DFT results

compound  space group  functional  result  measured
SrIr$_2$Sn$_2$ intermetallic  I4/mmm, No. 139  r²SCAN  Ir–Sn nearest-neighbor distance 2.61 Å; Sr–Sn nearest-neighbor distance 3.47 Å  -
C18H15ClO4  P21  r²SCAN+rVV10  mean atoms-in-molecules (AIM) basin volume for C 9.8 Å3; mean atoms-in-molecules (AIM) basin volume for H 6.5 Å3; mean atoms-in-molecules (AIM) basin volume for O 15.6 Å3; mean atoms-in-molecules (AIM) basin volume for Cl 31.7 Å3  -
LaCe$_2$Cu$_4$Si$_4$ (lanthanum cerium copper silicide)  Immm, No. 71  r²SCAN  ρ × λ (worst axis) 40.5 ×10⁻¹⁶ Ω m²  -
Zr3Cu4Ge2  P-62m  r²SCAN  L* 77; a* coordinate in CIELAB color space -1; b* 0.00; C* (CIELAB color) 1  -
Y$_2$Pt$_3$GaAl$_4$ intermetallic  P$\bar{4}$m2, No. 115  r²SCAN  plasma energy 4.86 eV; root-mean-square Fermi velocity 5.29 ×10⁵ m/s; λ × ρ$_0$ 12.2 ×10⁻¹⁶ Ω m²; ω$_p$,min 3.02 eV; plasma frequency along the direction where it is highest 5.55 eV; resistivity–mean free path product along the best axis 9.38 ×10⁻¹⁶ Ω m²  -
Hg$_4$PaI$_5$ (mercury protactinium iodide)  I4/m, No. 87  r²SCAN+rVV10  mercury 5d occupation number per atom 10; DOS-weighted average of E − E$_{VBM}$ over occupied Hg 5d states -4.94 eV; protactinium 6d occupation number per atom 2.8; protactinium 5f occupation number per atom 1.7; DOS-weighted average of E − E$_{VBM}$ over occupied Pa 5f states -1.77 eV; iodine 5p occupation number per atom 5.1  -
Pd$_3$Au$_4$Al$_4$ intermetallic  Immm, No. 71  r²SCAN  average volume per atom 15.9 Å^3/atom  -
BaTl$_4$ intermetallic  C2/m, No. 12  r²SCAN  mean atoms-in-molecules (AIM) basin volume for Ba 30.4 Å3; mean atoms-in-molecules (AIM) basin volume for Tl 32.8 Å3  -
Rb$_2$Fe(SO$_4$)$_2$·6H$_2$O Tutton salt  -  r²SCAN+U shifted to the HSE06 gap  principal refractive index at 589 nm (axis close to the bc-plane normal) 1.52; refractive index along the b axis at 589 nm 1.53; n (λ = 589 nm, E at 8° to c) 1.54  refractive index 1.4953 (single crystal, at 656 nm, greatest principal value)
SrPdPtGa$_2$ intermetallic  P4/nmm, No. 129  r²SCAN  L* 84; a* coordinate in CIELAB color space -2; b* 10; C* (CIELAB color) 10  -
Mg$_2$BN$_2$Cl  Pbca, No. 61  r²SCAN  mean atoms-in-molecules (AIM) basin volume for Mg 5.6 Å3; mean atoms-in-molecules (AIM) basin volume for B 2.9 Å3; mean atoms-in-molecules (AIM) basin volume for N 21.1 Å3; mean atoms-in-molecules (AIM) basin volume for Cl 29.3 Å3  -
Ti$_3$TaRu$_2$ intermetallic  P4/mmm, No. 123  r²SCAN  plasma energy 4.61 eV; root-mean-square Fermi velocity 4.25 ×10⁵ m/s; λ × ρ$_0$ 10.6 ×10⁻¹⁶ Ω m²; ω$_p$,min 3.51 eV; plasma frequency along the direction where it is highest 5.08 eV; resistivity–mean free path product along the best axis 8.79 ×10⁻¹⁶ Ω m²  -